{"formula": "palladium copper antimonide (Pd4Cu5Sb)", "sg": "P-1", "case": "(10-2) slab", "xc": "r²SCAN", "E_vac − EF [eV]": 4.78}
{"formula": "lithium niobium oxide (Li4Nb2O5)", "sg": "Cmmm", "case": "double counting: following, bands: r2scan, kelvin: 600, wavelength: 633", "xc": "r²SCAN+DMFT at 600 K with no U on the anions, paramagnetic, from the conductivity under 0.5 eV", "effective plasma frequency ωp from the DMFT optical spectral weight below 0.5 eV [eV]": 4.09}